| crystal | space group | system | theory | result |
|---|---|---|---|---|
| RbTaS3 | Amm2 | - | MACE-MPA-0+D3(BJ) (machine-learned potential) | frequency of the highest optical mode at Γ in the computed cell 482.3 cm-1 |
| magnesium cadmium sulfide MgCd2S3 | Immm, orthorhombic | +3% shear deformation between [010] and [001] | DFT (PBEsol) | computed Eg^dir 0.644 eV |
| MoSi2-type PdZr2 | - | +3% shear deformation between [110] and [001] | hybrid DFT (HSE06) | lowest zone-centre optic mode frequency (negative when imaginary) 107.2 cm-1 |
| lithium calcium lead bromide Li2CaPbBr6 | R3, rhombohedral | - | AM05 | computed electronic band gap 3.63 eV |